{"formula": "MgIr₂Be₂", "sg": "P4/mbm", "xc": "r2SCAN", "total magnetic moment per atom [μB per atom]": 0.00}
{"formula": "Ga₁₂SbAs₂P₉", "sg": "Cm", "xc": "r²SCAN+rVV10", "total magnetic moment per atom [μB per atom]": 0.00}